First-principles data

r²SCAN on HSE06 geometries predicts that a vacancy of O next to a vacancy of O in hexagonal La2O3 (P-3m1) (charge +1, spin 1/2, on the O site with 6 La at a mean 2.73 Å and the O site with 4 La at a mean 2.39 Å, about Cs symmetry, nucleus: La with 5 O at 2.32 to 2.77 Å, 4.09 Å from the atom with the most spin, mean of 2 alike) (remark: hardly checked against measurements for such a metal; the orbital term is left out, and may be large; the isotropic part lacks core polarization) has an isotropic ¹³⁹La hyperfine coupling a of -48.9 MHz and an axial ¹³⁹La hyperfine coupling b (A∥ = a + 2b) of 23.7 MHz.